{"formula": "Cu3NbSe3Te", "sg": "No. 160", "xc": "DFT (PBEsol)", "lowest optical phonon frequency at Γ (imaginary shown as negative) [cm-1]": 72.19, "absorption edge at α = 10 μm⁻¹ [eV]": 1.936, "reflectance R at λ = 589 nm [%]": 42.02, "real part of the complex refractive index at 589 nm": 4.453, "k (589 nm)": 0.993, "real part of the complex refractive index at 193 nm": 1.847}
{"formula": "Ca2Cu3Ge2P2Pd", "sg": "No. 5", "case": "+2.4% (001) biaxial strain", "xc": "vdW-DF-C09", "computed bandgap [eV]": 0.00}
{"formula": "calcium copper oxide CaCu2O3", "sg": "No. 59", "case": "[100] axis strained uniaxially by -1.5%", "xc": "DFT-LDA", "computed bandgap [eV]": 0.00}
{"formula": "Bi5La6Sb", "sg": "No. 12", "case": "[100] axis strained uniaxially by +0.75%", "xc": "DFT (PBEsol)", "volume per atom [Å³/atom]": 35.0}
{"formula": "C16F8I2", "sg": "No. 14", "case": "4 GPa", "xc": "PBEsol+D3", "remark": "doubtful", "hole effective mass mh* harmonically averaged over directions [m_0]": 2.062}
{"formula": "barium iron tin oxide Ba3Fe2SnO9", "sg": "No. 164", "xc": "DFT (PBEsol)", "net magnetization [Bohr magnetons per atom]": 0.53}
{"formula": "Ag-Au-Ni-Sn compound AgAuNiSn", "sg": "No. 156", "xc": "HSE06 hybrid DFT", "lowest optical phonon frequency at Γ (imaginary shown as negative) [cm-1]": 50.92}
{"formula": "Co-Pd-Ni compound Co5Pd4Ni", "sg": "No. 156", "case": "[1-100] axis strained uniaxially by +1%", "xc": "DFT (PBEsol)", "average transverse strain [%]": -0.296}